Calculated properties

With HSE06-D3(BJ)//r2SCAN+rVV10, we obtain for the reaction [C2H3O2]* + Mo(NMe2)4 → NMe2* + [C2H3O2]Mo(NMe2)3 (Mo(NMe2)4 = tetrakis(dimethylamido)molybdenum) at a full inhibitor layer of acetic acid (bound by AcOH + OH* → C2H3O2* + H2O; 3.4 per nm²) on non-crystalline SiO2 with 4.1 surface OH groups per square nanometer (lateral cell area: 1.45 nm²) (remark: not checked against measurements; an unconfirmed saddle; one patch of a glass that a learned potential made; the slab has a lower form) an energy of the transition state with respect to the separated reactants of 0.04 eV and a transition-state energy relative to the adsorbed state of 0.55 eV.
Calculations on a Zn atom (bonded to 4 O; 3.94 Å from the defect) at an O vacancy holding one H (charge -1; as H on metal; the missing O was bonded to 2 In and 1 Ga; nearest metals Ga at 1.7 Å, In at 2.6 Å, Ga at 3.2 Å, Zn at 3.3 Å and In at 3.5 Å) in low-density amorphous InGaZnO4 (4.75 g/cm³) with r2SCAN meta-GGA (remark: not checked against measurements; a learned potential made the glass; it may ionize in a larger cell; metals trap two of the electrons, and in HSE06 such forms are almost never as stable as charge +1; without the cell's charged background, about 0.2 eV higher per unit of positive charge; with the core hole its sign may differ) yield a ΔE_B(Zn 1s, initial state) with respect to the pristine-film Zn average of 0.27 eV and a change in the atom's initial-state Zn 1s binding energy on introducing the defect of -0.07 eV.